hexagonal lanthanum(III) oxide (No. 164), strontium–yttrium complex (Sr_{La}–Y_{La}), charge -1, atom: Y with 7 O at 2.22 to 2.76 Å, part of the defect / PBEsol ΔSCF on r²SCAN geometries (remark: such values missed their lab check, which had only other elements) / Y 3d BE shift referenced to the yttrium-on-lanthanum defect with charge 0 -0.16 eV
aluminum nitride, yttrium–hydrogen complex (Y_{Al}–H_{i}), charge -1, atom: Y with 1 H at 1.96 Å and 5 N at 2.18 to 2.92 Å, part of the defect / PBEsol ΔSCF on r²SCAN geometries (remark: such values missed their lab check, which had only other elements) / Y 3d BE shift referenced to the yttrium-on-aluminum defect with charge 0 -0.87 eV
corundum (aluminium oxide), germanium–yttrium complex (Ge_{Al}–Y_{Al}), charge +1, atom: Y with 9 O at 2.05 to 2.99 Å, part of the defect / HSE06 ΔSCF on r²SCAN geometries (remark: such values missed their lab check, which had only other elements) / Y 3d BE shift referenced to the yttrium-on-aluminum defect with charge 0 0.55 eV
C-type yttrium(III) oxide, yttrium-site bismuth (Bi_{Y}), charge +2, on the Y site with 6 O at 2.28 Å, atom: Y with 6 O at 2.21 to 2.42 Å, 3.6 Å from the defect / r²SCAN ΔSCF (remark: such values missed their lab check, which had only other elements) / yttrium 3d core-electron binding energy minus its value at the same site in the defect-free lattice 0.68 eV / Y 3d core-level shift with respect to the site-averaged pristine bulk value 0.65 eV / initial-state Y 3d binding-energy shift with respect to the corresponding site in the pristine crystal 0.68 eV / ΔEB(Y 3d) due to final-state effects (vs. the same site in the pristine host) 0.00 eV
HfZrO4 (Pc), F on O's site next to Y on Hf's site, polar orthorhombic phase, Hf and Zr in alternate (001) planes, charge -2, on the O site with 2 Zr at 2.04 to 2.16 Å and 1 Hf at 2.13 Å, atom: Y with 7 O at 2.15 to 2.56 Å and 1 F at 2.35 Å, part of the defect / r²SCAN ΔSCF (remark: such values missed their lab check, which had only other elements; less sure, as charge may have moved towards the hole) / Y 3d BE shift referenced to the yttrium-on-hafnium defect with charge -1 0.02 eV / final-state screening term in ΔEB(Y 3d) relative to Y_Hf(q = -1) -0.14 eV